According to r2SCAN meta-GGA, KSn(CO3)(PO4) (P21) has an electrons per atom (filled shells, K 3p) of 6.0, a band centre from the valence band top (filled shells, K 3p) of -11.11 eV, an electrons per atom (filled shells, Sn 5s) of 0.6, a band centre from the valence band top (filled shells, Sn 5s) of -8.00 eV, an electrons per atom (filled shells, Sn 5p) of 0.9 and a band centre from the valence band top (filled shells, Sn 5p) of -5.70 eV.
According to r2SCAN meta-GGA, MgHfZr (P4/nmm) has a permittivity at 633 nm (ε1) of -6.7 and a permittivity at 633 nm (ε2) of 26.
At the r2SCAN meta-GGA level, Sr₈PdPt₂ (C2/m) shows a mean Bader charge (Sr) of 0.96 e, a mean Bader charge (Pd) of -2.49 e and a mean Bader charge (Pt) of -2.62 e.
According to r2SCAN meta-GGA, Cr₃SiB₄ (Pmmm) has a mean Bader basin volume (Cr) of 8.5 Å³, a mean Bader basin volume (Si) of 10.7 Å³ and a mean Bader basin volume (B) of 7.6 Å³.
According to r2SCAN+rVV10, Na₂Ag₂CdBr₆ (C2/m) has an electron density of states mass of 0.32 m_e, an effective density of conduction states at 300 K of 4.5e+18 per cm³, a distance to the next conduction band of 2.06 eV, a hole mass of 1.9 m_e, a hole density of states mass of 3.3 m_e and an effective density of valence states at 300 K of 1.5e+20 per cm³.
According to r2SCAN meta-GGA, Ca₂Ni₄InSn₃ (P4̄m2) has an electrons per atom (filled shells, Sn 5s) of 1.5, a band centre from the Fermi level (filled shells, Sn 5s) of -7.74 eV, an electrons per atom (filled shells, Sn 5p) of 3.2 and a band centre from the Fermi level (filled shells, Sn 5p) of -2.92 eV.
At the HSE06 hybrid DFT level, Bi6Zn3Fe4O24 (P-1) shows a theoretical band gap of 1.00 eV.
At the r2SCAN meta-GGA level, YAu₃F₁₂ (R3̄c) shows a bulk over shear modulus of 2.96, a longitudinal sound speed of 3.40 km/s, a transverse sound speed of 1.64 km/s, a mean sound speed of 1.84 km/s, a Debye temperature of 221 K and a minimum lattice thermal conductivity of 0.60 W/(m K).
According to r2SCAN+rVV10, BaAg₂(CO₃)₂ (P3̄) has an energy of formation of -1.49 eV/atom.
At the r2SCAN+rVV10 level, Sc₃HfSb₄ (Cmmm) shows a band centre from the Fermi level (filled shells, Sb 5p) of -3.13 eV.
At the r2SCAN meta-GGA level, Zr₆In₅Ga (Immm) shows an interband ε2 (0.5 eV) of 35, an interband ε2 (0.75 eV) of 24, an interband ε2 (1 eV) of 18, an interband ε2 (1.25 eV) of 22, an interband ε2 (1.5 eV) of 21 and an interband ε2 (2 eV) of 17.
According to r2SCAN meta-GGA, Cu₂Mg₃(AsO₄)₃ (C2/c) has a bulk over shear modulus of 2.35, a longitudinal sound speed of 6.54 km/s, a transverse sound speed of 3.41 km/s, a mean sound speed of 3.82 km/s, a Debye temperature of 498 K and a minimum lattice thermal conductivity of 1.4 W/(m K).
At the HSE06 hybrid DFT level, CsErS₂ (R3̄m) (remark: 4f levels left out) shows a theoretical band gap of 3.00 eV.
According to r2SCAN+rVV10, RbNpSnTe₃ (P2₁/m) has a field gradient Vzz (Rb) of -1.91 ×10²¹ V/m², a field gradient's asymmetry (Rb) of 0.70, a quadrupole coupling size (Rb) of 6.18 MHz, a highest NQR line (Rb) of 3.33 MHz, a field gradient Vzz (Sn) of -8.89 ×10²¹ V/m² and a field gradient's asymmetry (Sn) of 0.42.
At the r2SCAN meta-GGA level, Sc3Au4 (I4/mmm) (remark: metallic, and in good metals electrons carry most of the heat) shows a bulk over shear modulus of 2.33, a longitudinal sound speed of 3.89 km/s, a transverse sound speed of 2.03 km/s, a mean sound speed of 2.27 km/s, a Debye temperature of 252 K and a minimum lattice thermal conductivity of 0.62 W/(m K).
At the r2SCAN + spin-orbit coupling level, Au₃AsS₃ (R3c) shows a valence spin splitting of 8 meV, a valence spin splitting coefficient α of 0.17 eV Å and a conduction spin splitting of 0.00 meV.
According to r2SCAN meta-GGA, Ac₂NpO₆ (Pnnm) has an electron density of states mass of 8.1 m_e, an effective density of conduction states at 300 K of 5.8e+20 per cm³, a distance to the next conduction band of its spin of 0.00 eV, a distance to the conduction bottom of the other spin of 0.07 eV, a hole density of states mass of 24 m_e and an effective density of valence states at 300 K of 3e+21 per cm³.
According to r2SCAN meta-GGA, cubic La₂O₃ has a r2SCAN gap without the coupling of 3.88 eV. In the lab, La2O3 (C-form, Ia-3) shows an optical gap of 5.6 eV (film, onset of strong absorption, UV absorption edge).
According to r2SCAN meta-GGA, Rb₅KF₆ (C2/m) has an energy above hull of 4 meV/atom, a cohesive energy of 3.70 eV/atom and a density of 3.69 g/cm³.
At the r2SCAN+rVV10 level, In₃Sb (P6₃/mmc) shows a width of hyperbolic range of 0.00 eV and a mean interband ε2 from 800 to 2500 nm of 109.
At the r2SCAN meta-GGA level, Sr₃Sn₄ (Cmcm) shows a colour CIELAB (L*) of 77, a colour CIELAB (a*) of 3, a colour CIELAB (b*) of 0.00 and a colour CIELAB (C*) of 3.
At the r2SCAN meta-GGA level, Ca₄PNBr₂ (P2/m) shows a hole mass (along b) of 0.41 m_e and a hole mass (at 10° from [101]) of 8.7 m_e.
At the r2SCAN+rVV10 level, KSbH2Br8 (P-1) shows an energy above hull of 19 meV/atom, a cohesive energy of 2.34 eV/atom, a density of 3.70 g/cm³ and a formation energy with spin-orbit coupling of -0.649 eV/atom.
According to r2SCAN meta-GGA, FeNi₆Pt₁₂ (R3̄) has a site moments (Fe) of 3.43 μB and a site moments (Ni) of 1.01 μB.